Calculated properties

Q: What does CCSD(T)//ωB97X-D3(BJ) give for the gas-phase dissociative ionization e⁻ + CuCl(NMe3) → CuCl⁺ + NMe3 + 2 e⁻ (remark: not checked against measurements)?
A: The thermochemical threshold at 0 K is 12.34 eV.

Q: What does r2SCAN-D4//ωB97X-D3(BJ) give for the gas-phase ion-pair formation e⁻ + Cr(CO)4(NCMe) → Cr(CO)4⁻ + MeCN⁺ + e⁻ (NCMe: acetonitrile) (remark: not checked against measurements)?
A: The thermochemical threshold at 0 K is 11.19 eV.

Task: estimate the CCSD(T)//ωB97X-D3(BJ) result for the gas-phase ion-pair formation e⁻ + LaCl3(CO) → LaCl2(CO)⁺ + Cl⁻ + e⁻ (remark: not checked against measurements).
Answer: thermochemical threshold at 0 K 7.62 eV

Q: What does CCSD(T)//ωB97X-D3(BJ) give for the gas-phase dissociative electron attachment e⁻ + Sn(NHMe)(NEtMe) → Sn(NHMe)⁻ + NEtMe (remark: not checked against measurements)?
A: The thermochemical threshold at 0 K is 2.13 eV.

Q: What does B2GP-PLYP-D3(BJ)//ωB97X-D3(BJ) give for the gas-phase dissociative ionization e⁻ + Hf(NMe2)3(O2CH) → Hf(NMe2)2(O2CH)⁺ + NMe2 + 2 e⁻ (remark: not checked against measurements)?
A: The thermochemical threshold at 0 K is 9.31 eV.

Task: estimate the CCSD(T)//ωB97X-D3(BJ) result for the gas-phase dissociative ionization e⁻ + Si(NMe2)2(OH) → Si(NMe2)2⁺ + OH + 2 e⁻ (remark: not checked against measurements).
Answer: thermochemical threshold at 0 K 10.96 eV

Q: What does B2GP-PLYP-D3(BJ)//ωB97X-D3(BJ) give for the gas-phase electron-impact dissociative ionization e + Mn(SiH3)(CO)4 → Mn(CO)4⁺ + SiH3 + 2e (remark: not checked against measurements; a ground state's spin is unsure)?
A: The thermochemical threshold at 0 K is 10.77 eV.

Q: What does B2GP-PLYP-D3(BJ)//ωB97X-D3(BJ) give for the gas-phase dissociative ionization e⁻ + Y(OH)(OEt)2 → Y(OH)(OEt) + OEt⁺ (rearranged) + 2 e⁻ (remark: not checked against measurements)?
A: The thermochemical threshold at 0 K is 11.02 eV.

Task: estimate the ωB97M-V//ωB97X-D3(BJ) result for the gas-phase dissociative ionization e⁻ + MgCp(CF3) → MgCp⁺ + CF3 + 2 e⁻ (remark: not checked against measurements).
Answer: thermochemical threshold at 0 K 9.57 eV

Task: estimate the r2SCAN-D4//ωB97X-D3(BJ) result for the gas-phase dissociative ionization e⁻ + W(vtms)(CO)4 → W(CO)4⁺ + SiMe3(vinyl) + 2 e⁻ (vtms: vinyltrimethylsilane) (remark: not checked against measurements).
Answer: thermochemical threshold at 0 K 10.41 eV

Q: What does CCSD(T)//ωB97X-D3(BJ) give for the gas-phase dissociative ionization e⁻ + Cu(allyl)2 → Cu(allyl) + allyl⁺ + 2 e⁻ (remark: not checked against measurements)?
A: The thermochemical threshold at 0 K is 9.77 eV.

Q: What does ωB97M-V//ωB97X-D3(BJ) give for the gas-phase dissociative electron attachment e⁻ + La(NH2)(OiPr)2 → La(NH2)(OiPr)⁻ + OiPr (remark: not checked against measurements)?
A: The thermochemical threshold at 0 K is 4.18 eV.

Q: What does PBE0-D3(BJ)//ωB97X-D3(BJ) give for the gas-phase dissociative ionization e⁻ + AsMe2(NiPr2) → AsMe(NiPr2)⁺ + CH3 + 2 e⁻ (remark: not checked against measurements)?
A: The thermochemical threshold at 0 K is 8.65 eV.

Task: estimate the ωB97M-V//ωB97X-D3(BJ) result for the gas-phase ion-pair formation e⁻ + GeMe3(NMe2) → GeMe3⁻ + NMe2⁺ (rearranged) + e⁻ (remark: not checked against measurements).
Answer: thermochemical threshold at 0 K 7.77 eV

Task: estimate the PBE0-D3(BJ)//ωB97X-D3(BJ) result for the gas-phase dissociative ionization e⁻ + SbCl2(NHtBu) → SbCl2⁺ + NHtBu + 2 e⁻ (remark: not checked against measurements).
Answer: thermochemical threshold at 0 K 10.95 eV

Q: What does B2GP-PLYP-D3(BJ)//ωB97X-D3(BJ) give for the gas-phase dissociative electron attachment e⁻ + Sb(OH)(OiPr)2 → Sb(OH)(OiPr)⁻ + OiPr (remark: not checked against measurements)?
A: The thermochemical threshold at 0 K is 2.31 eV.

Task: estimate the r2SCAN-D4//ωB97X-D3(BJ) result for the gas-phase dissociative electron attachment e⁻ + Sn(MeCp)2 → Sn(MeCp) + MeCp⁻ (remark: not checked against measurements).
Answer: thermochemical threshold at 0 K 1.01 eV

Q: What does ωB97M-V//ωB97X-D3(BJ) give for the gas-phase dissociative ionization e⁻ + TeMe(NiPr2) → Te(NiPr2) + CH3⁺ + 2 e⁻ (remark: not checked against measurements)?
A: The thermochemical threshold at 0 K is 11.79 eV.

Task: estimate the PBE0-D3(BJ)//ωB97X-D3(BJ) result for the gas-phase dissociative ionization e⁻ + Co(EtCp)(OH) → Co(EtCp) + OH⁺ + 2 e⁻ (remark: not checked against measurements).
Answer: thermochemical threshold at 0 K 17.16 eV

Q: What does r2SCAN-D4//ωB97X-D3(BJ) give for the gas-phase ion-pair formation e⁻ + Ru(vtms)(CO)4 → Ru(CO)4⁻ + SiMe3(vinyl)⁺ + e⁻ (vtms: vinyltrimethylsilane) (remark: not checked against measurements)?
A: The thermochemical threshold at 0 K is 7.94 eV.

Task: estimate the CCSD(T)//ωB97X-D3(BJ) result for the gas-phase dissociative electron attachment e⁻ + GaBr3(SMe2) → GaBr2(SMe2)⁻ + Br (remark: not checked against measurements).
Answer: thermochemical threshold at 0 K 1.14 eV

Task: estimate the B2GP-PLYP-D3(BJ)//ωB97X-D3(BJ) result for the gas-phase dissociative ionization e⁻ + Si(NMe2)2(OMe) → Si(NMe2)(OMe) + NMe2⁺ (rearranged) + 2 e⁻ (remark: not checked against measurements).
Answer: thermochemical threshold at 0 K 7.63 eV

Task: estimate the PBE0-D3(BJ)//ωB97X-D3(BJ) result for the gas-phase dissociative electron attachment e⁻ + CoCp(thf) → Co(thf) + Cp⁻ (thf: tetrahydrofuran) (remark: not checked against measurements).
Answer: thermochemical threshold at 0 K 1.55 eV

Task: estimate the CCSD(T)//ωB97X-D3(BJ) result for the gas-phase dissociative electron attachment e⁻ + Mg(NH2)(OtBu) → Mg(NH2)⁻ + OtBu (remark: not checked against measurements).
Answer: thermochemical threshold at 0 K 3.26 eV

Task: estimate the ωB97M-V//ωB97X-D3(BJ) result for the electron-impact appearance of Co(CO)(NO)⁺ from gaseous Co(CO)(NO)(thf), with neutral THF and 2 e⁻ as co-products (thf: tetrahydrofuran) (remark: not checked against measurements; spin-contaminated).
Answer: thermochemical threshold at 0 K 8.22 eV

Q: What does B2GP-PLYP-D3(BJ)//ωB97X-D3(BJ) give for the gas-phase dissociative ionization e⁻ + Sn(hmds)(OH) → Sn(hmds)⁺ + OH + 2 e⁻ (hmds: bis(trimethylsilyl)amido) (remark: not checked against measurements)?
A: The thermochemical threshold at 0 K is 9.66 eV.

Task: estimate the CCSD(T)//ωB97X-D3(BJ) result for the gas-phase dissociative ionization e⁻ + Zr(NMe2)(OH) → Zr(OH) + NMe2⁺ (rearranged) + 2 e⁻ (remark: not checked against measurements; a ground state's spin is unsure).
Answer: thermochemical threshold at 0 K 9.47 eV

Q: What does PBE0-D3(BJ)//ωB97X-D3(BJ) give for the gas-phase dissociative ionization e⁻ + Co(CO)2(NO)(PMe3) → Co(CO)2(NO)⁺ + PMe3 + 2 e⁻ (remark: not checked against measurements)?
A: The thermochemical threshold at 0 K is 9.37 eV.

Task: estimate the PBE0-D3(BJ)//ωB97X-D3(BJ) result for the gas-phase ion-pair formation e⁻ + Pt(CO)3(NMe3) → Pt(CO)3⁻ + NMe3⁺ + e⁻ (remark: not checked against measurements).
Answer: thermochemical threshold at 0 K 6.55 eV

Task: estimate the ωB97M-V//ωB97X-D3(BJ) result for the gas-phase dissociative electron attachment e⁻ + TaF5(NCMe) → TaF4(NCMe)⁻ (rearranged) + F (NCMe: acetonitrile) (remark: not checked against measurements).
Answer: thermochemical threshold at 0 K 3.33 eV

Q: What does CCSD(T)//ωB97X-D3(BJ) give for the gas-phase dissociative electron attachment e⁻ + BCl3(NMe3) → BCl3⁻ + NMe3 (remark: not checked against measurements)?
A: The thermochemical threshold at 0 K is 0.92 eV.

Task: estimate the ωB97M-V//ωB97X-D3(BJ) result for the gas-phase dissociative ionization e⁻ + Ta(NMe2) → Ta + NMe2⁺ (rearranged) + 2 e⁻ (remark: not checked against measurements; an atom's spin-orbit lowering may be too small).
Answer: thermochemical threshold at 0 K 9.16 eV